## Ba2ReO4(001) (I4/mmm)
r2SCAN results
ionization potential: 1.32 eV

## CaMgPb (Pnma), (210) surface
r2SCAN results
ionization potential: 3.99 eV